Computed values

Crystal	Case	Theory	Remark	Result
H-covered Ru(10$\bar{1}$0) at a coverage of 6.5 H atoms/nm², starting from the clean surface	in-plane supercell area: 0.92 nm2	r²SCAN+rVV10	its electronic state is in doubt; r2SCAN+rVV10's magnetism here may be an artefact	number of severed backbonds in the slab cell 0
4H-SiC (space group P6₃mc) with 1.56% of the Si atoms replaced by Mn (7.6×10²⁰ cm⁻³)	periodically repeated neutral dopants, k site coordinated by 4 C, r2SCAN lattice constants of the pristine host, site symmetry 3m, no SOC	LAK on r²SCAN geometries	not checked against measurements; another form is close in energy, and other methods may prefer it	E$_{V}$(doped) − E$_{V}$(undoped) with the host cores aligned -0.064 eV; unfolded spectral weight of the valence band maximum 88 %; atom-projected weight of Mn at the valence band edge E$_{V}$ 1.3 %; VBM exchange splitting ΔE$_{ex}$ (minority − majority) 0.027 eV
a-Ga-Zn-O (cation ratio Ga:Zn = 1:1)	O atom (bonded to 2 Ga and 1 Zn; 3.11 Å from the defect) at an O vacancy holding one H (charge +1; as H on metal; the missing O was bonded to 1 Ga and 2 Zn; nearest metals Zn at 2.0 Å, Ga at 2.1 Å, Zn at 2.3 Å, Ga at 2.9 Å and Ga at 3.2 Å)	r2SCAN	such values missed their lab check; a learned potential made the glass; the sign means little, as η is near 1	¹⁷O quadrupole coupling C_Q (eQV_zz/h) -3.81 MHz; electric field gradient asymmetry parameter 0.91
initially bare cubic TaN(100), then modified (N replaced by O: 2.6 per nm²)	recoil ejection of O from the surface, oxygen at the very top of the slab, attached through 1 O–Ta bond, recoiling perpendicularly outward, 0 K, 0.77 nm² cell	r²SCAN molecular dynamics	not checked against measurements	outward kinetic energy of escaped oxygen (estimated, 12.59 eV recoil) 3.89 eV
OH-terminated α-cristobalite SiO$_{2}$(101) with 4.9 single Si-OH groups per nm²	band of the symmetric C-H stretch of CH3 bonded to N (5 modes per cell) at the reacting site after the step Zr-O-H* + Hf(NMe2)4 → Zr-O-Hf(NMe2)3* + HNMe2 (earlier: ZrCl4 binds at O-H and loses Cl as HCl, then H2O replaces the grafted group's Cl with OH, releasing HCl (three times)), slab model with a cell area of 1.6 nm²	rev-vdW-DF2	the product may have lower forms	mean bond distance of the stretching bonds 1.110 Å
monoclinic ZrO$_{2}$	pair made of a Ga atom occupying a Zr lattice site and a C atom occupying an O lattice site, charge +3, at a 3-fold site of O, C1 symmetry, local vibrational mode: the highest of 3, an asymmetric O-C-O stretch	r2SCAN	its lab check passed, but had no case like this	ν$_{harm}$ 1446 cm-1; harmonic frequency with ¹³C substituted for ¹²C at the defect C atom 1408 cm-1
Mo(111) with subsurface interstitial F	weakest-bound of 3 F_ads per cell (5.8 nm⁻²) taken to its lowest-energy F_sub site ≤ 2.15 Å deep, the rest remaining F_ads	RPBE on rescaled rev-vdW-DF2 geometries	the same calculation in rev-vdW-DF2 missed its lab check on pure metals; reference state: metastable, as a structure with another adatom moved lies lower	relative energy vs. surface F 5.62 eV
amorphous Al2O3 between Mo(110) electrodes with 6.2 more O per nm²	Mo atom (bonded to 2 O at 2.15 to 2.25 Å and 7 Mo at 2.54 to 3.12 Å; 3.0 Å from the defect's centre; in the electrode's outer plane) at La on Mo's site (0.6 Å outside the electrode's outer plane) in a stack	r2SCAN	one small model of the interface; the stack has a lower, rebuilt form	ground-state atoms-in-molecules (AIM) charge on Mo 0.27 e